Calculated properties

Li substituting for Bi (Li_Bi) in rhombohedral Bi2Se3 (R-3m) was studied in HSE06 hybrid DFT, where its distance from the Li atom to its nearest neighbour, Se (charge +2) equals 2.57 Å, its displacement of the Li atom from the lattice site (charge +2) equals 0.59 Å, its distance from the Li atom to its nearest neighbour, Se (charge -2) equals 2.71 Å and its displacement of the Li atom from the lattice site (charge -2) equals 0.04 Å.